DFT results

TaNbGe2Si2 (C2/m, no. 12) was studied in AM05, where its calculated band gap equals 0.00 eV.

Hg3HfTi2N6 (C2/m, no. 12) was studied in HSE06, where its calculated band gap equals 0.96 eV.